DFT results

compound	space group	system	method	remark	result
CoMnS₃	P2₁/m	(010) slab, thickness t = 9.8 Å	DFT (PBEsol)	doubtful	work function 5.28 eV
Hf₃InN	Cmcm	tin replacing indium (Sn_In), 1/6 substitution	DFT (PBEsol)	-	substitution energy -0.50 eV
KLiTlSb	R3m	(11-20) slab, thickness t = 4.7 Å	N12	-	electron affinity 2.48 eV
CsSnTe₂S	P-1	chlorine replacing sulfur (Cl_S), 1/6 substitution	DFT (PBEsol)	-	substitution energy -0.58 eV